Computed values

[r2SCAN on r2SCAN+rVV10 geometries] α-cristobalite SiO2(101) with 4.9 single silanols per nm², C atom (in C12H34HfN4; bonded to 3 H and N; C-N 1.45 Å) of reacted Hf(NEtMe)4 (turned into C12H34HfN4 (with H2 from the slab, on O)), coverage 0.61 per nm² (remark: other products may be lower): Bader charge on C in the ground state = 0.37 e, final-state partial charge on C from Bader analysis, including the charge of the core hole = -0.76 e, Bader electrons gained by the adsorbate upon core-hole creation (overestimates the charge transfer) = 0.10